{"compound": "amorphous SiO2 with 4.1 OH per nm²", "system": "band of the symmetric Ru-C stretch of CH bonded to two C and Ru (mixed with the Ru-O stretch of OH bonded to Ru and Si; one mode per cell) at the reacting site before the step O-H* + O-Ru(C5H5)* → (O)2Ru* + CpH (earlier: RuCp2 binds at O-H and loses Cp as CpH), 1.5 nm² cell", "method": "GGA-PBEsol", "remark": "such values missed their lab check in r2SCAN+rVV10; one small patch, and a learned potential made the glass; less sure, as it couples to atoms that were held", "harmonic wavenumber [cm⁻¹]": 413}
{"compound": "bond scission in Ta(NH₂)I₅* to give TaI₅* and NH₂* on the N-terminated ε-TaN(10-11) slab", "method": "r²SCAN+rVV10//rev-vdW-DF2", "remark": "the same calculation in rev-vdW-DF2 missed its lab check; the path may rise further; only an estimate, as no saddle converged; a reactant or product has no intact minimum", "forward barrier Ea,fwd, referenced to the adsorbed reactant [eV]": 0.24}
{"compound": "amorphous indium gallium zinc oxide with an atomic ratio of In:Ga:Zn = 1:1:4", "system": "Zn atom (bonded to 5 O; 2.59 Å from the defect) at interstitial H (charge -1; as a hydroxyl; nearest metals Zn at 2.3 Å, Zn at 2.5 Å, Zn at 2.5 Å, Zn at 2.6 Å and Zn at 2.9 Å)", "method": "LAK on r²SCAN geometries", "remark": "such values missed their lab check; a learned potential made the glass; metals trap two of the electrons, and in HSE06 such forms are almost never as stable as charge +1; includes a lasting rearrangement of the glass", "⁶⁷Zn quadrupole coupling constant (C_Q) [MHz]": 15.1}
{"compound": "amorphous In-Ga mixed oxide with a molar In-to-Ga ratio of 1:5", "system": "O atom (bonded to 3 Ga; 3.74 Å from the defect) at an O vacancy holding two H (charge +2; as one H on metal and a hydroxyl; the missing O was bonded to 1 In and 2 Ga; nearest metals Ga at 1.8 Å, Ga at 1.9 Å, In at 2.5 Å, Ga at 3.2 Å and Ga at 3.6 Å)", "method": "r2SCAN meta-GGA", "remark": "not checked against measurements; a learned potential made the glass; without the cell's charged background, about 0.2 eV higher per unit of positive charge; with the core hole its sign may differ", "initial-state contribution to the O 1s binding energy shift from the average over O atoms in the defect-free film [eV]": -0.65, "change in the atom's initial-state O 1s binding energy on introducing the defect [eV]": 0.09}
{"compound": "amorphous In-Ga-Zn oxide (In:Ga:Zn = 3:2:1)", "system": "In atom (neighbours O at 2.13, 2.15, 2.16, 2.17, 2.18 and 2.42 Å; nearest metal Ga at 2.86 Å; 5.12 Å from the defect) at an O vacancy with one H 3.4 Å away (charge 0; as H on metal; the missing O was bonded to 1 Ga and 3 Zn; the metals nearest to the vacant site are Zn at 1.7 Å, Ga at 1.8 Å, Zn at 2.0 Å, In at 3.2 Å and Ga at 3.5 Å)", "method": "r2SCAN meta-GGA", "remark": "a learned potential made the glass; this form is never the stable one in HSE06", "atomic s spin population ρs in the PAW sphere [electrons]": 0.002, "np↑ − np↓ within the atomic PAW sphere [electrons]": 0.002, "local d spin magnetization in the PAW sphere [electrons]": 0.002}
{"compound": "CHF₃ on unpassivated AlN(10-10)", "system": "coverage 1.08 per nm², intact", "method": "r²SCAN+rVV10", "remark": "not checked against measurements", "energy of adsorption, negative when adsorption is favorable [eV]": -0.81}
{"compound": "amorphous InGaZnO4 with 6.9 OH per nm²", "system": "band of the bend of OH bonded to Ga and In (one mode per cell) at the reacting site before the step O-Si(SiCl3)Cl2* + H2O → O-Si(SiCl3)Cl(OH)* + HCl (earlier: Si2Cl6 binds at O-H and loses Cl as HCl; SiCl3 = trichlorosilyl), 1.2 nm² cell", "method": "rev-vdW-DF2", "remark": "not checked against measurements; one small patch, and a learned potential made the glass", "IIR per cell (E ⊥ surface) [km/mol]": 1.2}
{"compound": "Si(110), with one H on each top Si atom, then modified (added H: 3.2 per nm²)", "system": "recoil ejection of SiH3 from the surface, kick along the outward normal to the group SiH3 as a whole, which has 1 Si-Si bond to the surface and whose Si lies 0.91 Å below the highest atom, 1.25 nm² cell at 0 K, one trajectory after a recoil of 4.1 eV", "method": "r²SCAN molecular dynamics", "local moment μ(SiH₃) (within atomic spheres, t = 11.77 fs) [Bohr magnetons]": 0.00, "local moment μ(SiH₃) (within atomic spheres, t = 22.05 fs) [Bohr magnetons]": 0.00, "local moment μ(SiH₃) (within atomic spheres, t = 37.46 fs) [Bohr magnetons]": 0.00, "local moment μ(SiH₃) (within atomic spheres, t = 55.54 fs) [Bohr magnetons]": 0.00, "local moment μ(SiH₃) (within atomic spheres, t = 79.74 fs) [Bohr magnetons]": 0.25}
{"compound": "amorphous Si₃₆O₇₅H₆ cell representing SiO₂ with one OH per six silicon atoms", "system": "reaction Si-O + H2S → Si-SH + H-O of one molecule with one Si-O bond, at one 1.61 Å bond picked for a low product, with the attacked Si bonded to 4 O, and the leaving O to 2 Si at an angle of 141° to the bond", "method": "r²SCAN+rVV10", "remark": "the glass is a bond-switching model", "ZPE correction to the energy of the unreacted molecule next to the bond (relative to the free gas and bare glass) [eV]": 0.07, "zero-point energy correction to the transition-state energy relative to the free gas and the empty glass [eV]": -0.01, "ZPVE contribution to the reaction energy ΔEr (w.r.t. the gas-phase reactant and guest-free glass) [eV]": 0.14}
{"compound": "elementary step CHNH* + * → CNH* + H* on Pt(111)", "method": "r²SCAN+rVV10//rev-vdW-DF2", "remark": "not checked against measurements", "energy of reaction with all species adsorbed separately [eV]": 0.01}
{"compound": "F-precovered Ru(0001) (11.8 F per nm²) with adsorbed SiH₄", "system": "1.02 nm² cell", "method": "optB88-vdW//rev-vdW-DF2", "remark": "the same calculation in rev-vdW-DF2 missed its lab check on clean surfaces", "Ead (negative = bound) [eV]": -0.82}
{"compound": "zinc blende SiC", "system": "Mo substitutional on Si (MoSi), 3C polytype, charge +1, spin 1/2, about D2d symmetry, nucleus: Si with 4 C at 1.88 to 1.89 Å, 5.34 Å from the atom with the most spin, mean of 8 alike", "method": "r²SCAN on HSE06 geometries", "remark": "the isotropic part lacks core polarization", "Fermi-contact hyperfine coupling a for silicon-29 [MHz]": -1.66, "²⁹Si anisotropic hyperfine parameter b (with A∥ = a + 2b) [MHz]": -0.10}
{"compound": "aqueous conversion of [Zr(C2H3O2)(OH)2(H2O)5]⁺ (dodecahedral, singlet, ligand bound by 1 carboxyl O) to [Zr(C2H3O2)(OH)2(H2O)3]⁺ (octahedral, singlet, ligand bound by 1 carboxyl O)", "system": "balanced by liquid water; ligand, in any protonation state: acetate", "method": "PBE0-D3(BJ)/SMD//B3LYP-D4 with no outer waters", "remark": "not checked against measurements", "change in standard Gibbs free energy at 25 °C [kJ mol⁻¹]": -33.0}
{"compound": "tetragonal HfSiO₄", "space_group": "I4₁/amd, #141", "system": "Y-Y pair (YHf–YHf), charge 0, spin 1, about C2h symmetry, nucleus: Y with 8 O at 2.13 to 2.45 Å, part of the defect, 2.35 Å from the atom with the most spin, mean of 2 alike", "method": "PBEsol on HSE06 geometries", "spin density integrated over the atom's Voronoi cell [electrons]": -0.007}
{"compound": "NaCl-type SrO–BaO superlattice with (111) orientation", "system": "3 and 1 cation planes in turn, stress-free, space group R-3m", "method": "r²SCAN+rVV10", "remark": "not checked against measurements", "effective number of nearest neighbors around Ba": 6, "largest Ba displacement magnitude u_max from ideal positions [Å]": 0.00, "largest O displacement magnitude u_max from ideal positions [Å]": 0.15}
{"compound": "SiH2Cl2 adsorbed on Si-terminated PtSi(011) (axes b < a < c) precovered with 3.8 CH3 per nm²", "system": "1.58 nm² cell", "method": "rev-vdW-DF2", "remark": "this method missed its lab check on clean surfaces", "Ead (negative = bound) [eV]": -0.42, "change in adsorbate binding energy from the clean surface (positive = weakened, negative = strengthened) [eV]": -0.07}